HSE06+D3 run on Sr3Ga2O6 (space group P21, no. 4) finished: net magnetic moment = 0.00 μB/atom
hybrid DFT (HSE06) run on Ga3AlN4 (space group Pm, no. 6) finished: complexity factor of the electrons in HSE06 = 1, electron mass in HSE06, in the lightest direction = 0.23 mₑ, electron mass in HSE06, in the heaviest direction = 0.25 mₑ, least vertical distance from the electrons' band to the next, near its edge, in HSE06 = 2.32 eV, assured complexity factor of the electrons in HSE06 = 1, assured density-of-states mass of the electrons in HSE06 = 0.24 mₑ
the study of doping limits (r2SCAN, against HSE06's band edges) run on CuPS (space group Pnma, no. 62) finished: n-type doping limit below the conduction-band bottom = -0.196 eV, p-type doping limit above the valence-band top = -1.56 eV
r2SCAN+rVV10 run on Zr4BN2 (space group Cmcm, no. 63) finished: bulk modulus = 202 GPa